In experiments on NaH4BO4 (triclinic, P-1), the density is 1.91 g/cm³ (specific gravity). r²SCAN gives sodium metaborate dihydrate in C2, no. 5 a D_calc of 2.16 g/cm^3, an energy relative to competing phases of 39 meV/atom and a crystal binding energy relative to isolated atoms of 4.38 eV per atom.
r²SCAN gives KCuNi2S4 in I-4m2 a D_calc of 3.80 g/cm^3, an energy relative to competing phases of 125 meV/atom, a crystal binding energy relative to isolated atoms of 3.76 eV per atom and an electronic density of states at the Fermi level N(E_F) of 0.70 per eV per atom.
r²SCAN predicts that Na2SiSe3 in P-1, no. 2 has a D_calc of 2.83 g/cm^3, an energy relative to competing phases of 70 meV/atom and a crystal binding energy relative to isolated atoms of 3.35 eV per atom.
r²SCAN gives PdBiSb in P2_13, no. 198 a D_calc of 9.86 g/cm^3, an energy relative to competing phases of 25 meV/atom, a crystal binding energy relative to isolated atoms of 3.24 eV per atom and an electronic density of states at the Fermi level N(E_F) of 0.35 per eV per atom.
r²SCAN gives TbRhBi in Pnma, no. 62 (NSP calculation) a D_calc of 11.61 g/cm^3 and an electronic density of states at the Fermi level N(E_F) of 0.508 per eV per atom.
r²SCAN predicts that NaBiBe4N4 in I422, no. 97 has a D_calc of 4.98 g/cm^3, an energy relative to competing phases of 315 meV/atom and a crystal binding energy relative to isolated atoms of 4.35 eV per atom.
r2SCAN+D4 gives arsenic pentafluoride in Pmmn, no. 59 a D_calc of 3.32 g/cm^3 and an energy relative to competing phases of -225 meV/atom.
HSE06 gives Ba3Tc2O7 in I4/mmm, no. 139 a D_calc of 6.89 g/cm^3 and an energy relative to competing phases of -6 meV/atom.
PBE predicts that KPt2Se3 in R-3m, no. 166 has a D_calc of 6.86 g/cm^3, an energy relative to competing phases of -49 meV/atom and a crystal binding energy relative to isolated atoms of 3.95 eV per atom.
PBE gives MnAsS in Pmn2_1, no. 31 a D_calc of 6.19 g/cm^3, an energy relative to competing phases of 14 meV/atom and a crystal binding energy relative to isolated atoms of 3.71 eV per atom.
r²SCAN predicts that PrAuAs2 in Cmce has a D_calc of 9.16 g/cm^3, an energy relative to competing phases of 39 meV/atom and an electronic density of states at the Fermi level N(E_F) of 0.16 per eV per atom.
PBE predicts that LiBS2O8 in C2 has a D_calc of 2.35 g/cm^3, an energy relative to competing phases of 26 meV/atom and a crystal binding energy relative to isolated atoms of 4.86 eV per atom.
r2SCAN+rVV10 predicts that InSb2S4Cl in C2/m, no. 12 has a D_calc of 4.45 g/cm^3, an energy relative to competing phases of -9 meV/atom and a crystal binding energy relative to isolated atoms of 3.35 eV per atom.
r2SCAN+rVV10 predicts that TaTe3 in P6_3/mcm, no. 193 has a D_calc of 7.84 g/cm^3, an energy relative to competing phases of 97 meV/atom, a crystal binding energy relative to isolated atoms of 4.21 eV per atom and an electronic density of states at the Fermi level N(E_F) of 0.33 per eV per atom.
PBE predicts that LiCu2Al in Fm-3m has a D_calc of 5.22 g/cm^3, an energy relative to competing phases of -27 meV/atom, a crystal binding energy relative to isolated atoms of 3.25 eV per atom and an electronic density of states at the Fermi level N(E_F) of 0.28 per eV per atom.
r²SCAN gives NaLuO2 in P4/mmm, no. 123 a D_calc of 7.91 g/cm^3, an energy relative to competing phases of 565 meV/atom and a crystal binding energy relative to isolated atoms of 5.24 eV per atom.
r2SCAN+rVV10 gives cesium hexachloroantimonate(V) in R-3m, no. 166 a D_calc of 3.24 g/cm^3, an energy relative to competing phases of 27 meV/atom and a crystal binding energy relative to isolated atoms of 2.80 eV per atom.
PBEsol predicts that CsPaSe3 in Pm-3m, no. 221 has a D_calc of 6.10 g/cm^3.
r2SCAN+U gives NaMoO2 in R-3m, no. 166 a D_calc of 5.35 g/cm^3 and an energy relative to competing phases of -84 meV/atom.
r²SCAN predicts that CsAu3S2 in R-3m, no. 166 has a D_calc of 5.95 g/cm^3, an energy relative to competing phases of 49 meV/atom and a crystal binding energy relative to isolated atoms of 3.33 eV per atom.
In the lab, BaCr2O4 (orthorhombic) shows a density of 4.9 g/cm³. r2SCAN+U predicts that BaCr2O4 in P2_1/m, no. 11 has a D_calc of 5.37 g/cm^3 and an energy relative to competing phases of -65 meV/atom.
r2SCAN+U predicts that Li2NiO2F in Immm, no. 71 has a D_calc of 4.08 g/cm^3 and an energy relative to competing phases of 68 meV/atom.
r2SCAN+rVV10 gives FrCsPdBr4 in C2/m, no. 12 a D_calc of 5.09 g/cm^3 and an energy relative to competing phases of -1 meV/atom.
r²SCAN predicts that WMoO6 in R3 has a D_calc of 5.79 g/cm^3, an energy relative to competing phases of 19 meV/atom and a crystal binding energy relative to isolated atoms of 6.00 eV per atom.
PBE predicts that Gd3O2NH2 in R3m, no. 160 has a D_calc of 7.92 g/cm^3, an energy relative to competing phases of 27 meV/atom and a crystal binding energy relative to isolated atoms of 5.42 eV per atom.
r²SCAN gives K2La2MnTe5 in Cm, no. 8 a D_calc of 4.68 g/cm^3, an energy relative to competing phases of 41 meV/atom and a crystal binding energy relative to isolated atoms of 3.90 eV per atom.
r2SCAN+U predicts that ZnNi2O4 in I4_1/a, no. 88 has a D_calc of 5.95 g/cm^3.
r2SCAN+rVV10 predicts that KTcF6 in R-3 has a D_calc of 3.74 g/cm^3, an energy relative to competing phases of -43 meV/atom and a crystal binding energy relative to isolated atoms of 4.24 eV per atom.
r²SCAN gives BaSrPtH6 in C222_1, no. 20 a D_calc of 5.91 g/cm^3, an energy relative to competing phases of 9 meV/atom and a crystal binding energy relative to isolated atoms of 3.28 eV per atom.
r²SCAN gives cesium chromium triiodide in C2/c, no. 15 a D_calc of 4.57 g/cm^3, an energy relative to competing phases of -11 meV/atom and a crystal binding energy relative to isolated atoms of 2.69 eV per atom.
r²SCAN predicts that CaCdB2O5 in Pc, no. 7 has a D_calc of 4.07 g/cm^3, an energy relative to competing phases of 7 meV/atom and a crystal binding energy relative to isolated atoms of 5.86 eV per atom.
PBE predicts that Ni9Ga in P4/m (no spin) has a D_calc of 8.96 g/cm^3, a crystal binding energy relative to isolated atoms of 4.62 eV per atom and an electronic density of states at the Fermi level N(E_F) of 2.48 per eV per atom.